DFT results

1. rock-salt CsH (space group Fm-3m, #225): PBEsol's bands and phonons, by Fröhlich's formula Fröhlich parameter max(αe, αh) 2.1
2. CaHBr (space group P4/nmm, #129): PBEsol's bands and phonons, by Fröhlich's formula Fröhlich parameter max(αe, αh) 2.5
3. SrCa2I6 (space group P-31m, #162): PBEsol's bands and phonons, by Fröhlich's formula Fröhlich parameter max(αe, αh) 4.3